First-principles data

SnMgK₂ (space group P6₃/mmc, No. 194) was studied in r²SCAN, where its formation energy equals -0.23 eV per atom.
Within r²SCAN+U+rVV10, MnF3 (space group P212121) is found to have a largest atomic moment of 3.27 μB, a magnetisation of 0.98 T and a lead of parallel spins over the best other order of 3 meV per magnetic atom. When MnF3 (monoclinic, C2/c) is measured, the ordered moment is 4 μB (for Mn, neutron diffraction).
Within r²SCAN, TaHf₂C₂N (space group P3̄m1, No. 164) is found to have a shear modulus of 206 GPa and a Young's modulus of 498 GPa.
Ni₂CuBiO₆ (space group Pnnm, No. 58) was studied in r²SCAN+U+rVV10, where its volume equals 10.9 Å³ per atom.
Fe₂Ni₃Mg₆O₁₂ (space group C2/m, No. 12) was studied in r²SCAN+U, where its theoretical least direct gap equals 2.33 eV.
Within diffusion Monte Carlo on cohesion (with LDA's fixed nodes, against r²SCAN), Ba2Sr(BO3)2 (space group C2/m) is found to have a correction by diffusion Monte Carlo to the cohesive energy of -0.10 eV per atom.
GaMg₂PN₄ (space group Pmn2₁, No. 31) was studied in r²SCAN+rVV10, where its theoretical band gap equals 3.13 eV.
Cu₂Mn₂C (space group P3̄m1, No. 164) was studied in r²SCAN, where its volume equals 11.2 Å³ per atom.
Cu₂GeO₅ (space group P1, No. 1) was studied in r²SCAN, where its net magnetic moment equals 0.00 μB per atom.
TlSbO₃ (space group P3̄1c, No. 163) was studied in r²SCAN+rVV10, where its bulk modulus equals 44 GPa.
Within r²SCAN+rVV10, HgAg₂GeTe₄ (space group I4̄, No. 82) is found to have a shear modulus of 14 GPa and a Young's modulus of 37 GPa.
Within PBE0, LaCs₂F₅ (space group Cmcm, No. 63) is found to have an energy for water vapour to drive off HF of 0.95 eV per HF.
SrMnO₆S (space group P1̄, No. 2) was studied in r²SCAN+U, where its formation energy equals -2.23 eV per atom.
LaCF (space group C2/m, No. 12) was studied in r²SCAN+rVV10, where its density equals 5.74 g/cm³, its energy above competing phases equals -33 meV/atom, its cohesive energy equals 6.52 eV/atom and its states at Fermi level equals 0.27 per eV per atom.
The (201) surface plane of PdFeP (space group Pnma, No. 62) was studied in r²SCAN, where its work function equals 4.57 eV.
BaMgSbF (space group P4/nmm) was studied in r²SCAN, where its bulk modulus equals 42 GPa.
Within r²SCAN, In2MoO3 (space group P3) is found to have a theoretical band gap of 0.00 eV.
Within r²SCAN+rVV10, HgCd2BeTe4 (space group P21) is found to have a formation energy of -0.40 eV per atom.
GaRh₄Fe₇ (space group P3̄m1, No. 164) was studied in r²SCAN, where its shear modulus equals 92 GPa and its Young's modulus equals 239 GPa.
The (011̄5) surface plane of rhombohedral BiAgSe₂ was studied in r²SCAN+rVV10, where its surface energy equals 0.52 J/m².
The (201) surface plane of LiNi₂Fe₃O₁₀B₂ (space group Pbam, No. 55) was studied in r²SCAN+U, where its surface energy equals 0.94 J/m².
Rh₂Se₃ (space group R3̄c, No. 167) was studied in r²SCAN+rVV10, where its bulk modulus equals 134 GPa.
Within r²SCAN, PrZn3MnN4 (space group Pm) (remark: 4f moments left out; the magnetic order is undecided) is found to have a net magnetic moment of 0.19 μB per atom.
Within r²SCAN, NaCaSb (space group P4/nmm) is found to have a relative energy of the half-Heusler form of -8 meV per atom.
Within HSE, PbBeC₂O₆ (space group C2, No. 5) is found to have a volume of 13.0 Å³ per atom.
The (012) surface plane of FeSi (space group P2₁/c, No. 14) was studied in r²SCAN, where its work function equals 4.93 eV.
Cu2VO3 (space group P-1) was studied in r²SCAN+U, where its net magnetic moment equals 0.00 μB per atom.
Within HSE, Mg2ScCr3O6(CO3)2 (space group P1) is found to have a theoretical band gap of 4.37 eV.
Within r²SCAN, CrNbHf₂C₄ (space group R3̄m, No. 166) is found to have a density of 10.11 g/cm³, an energy above competing phases of 71 meV/atom, a cohesive energy of 7.28 eV/atom and a states at Fermi level of 0.25 per eV per atom.
Within r²SCAN, Ir₃TiO₈ (space group Immm, No. 71) is found to have a volume of 10.6 Å³ per atom.
Within r²SCAN+rVV10, TiTeF8 (space group P21/c) is found to have a net magnetic moment of 0.00 μB per atom.
MgSc₅Si (space group Cm, No. 8) was studied in r²SCAN (remark: the magnetic order is undecided), where its net magnetic moment equals 0.34 μB per atom.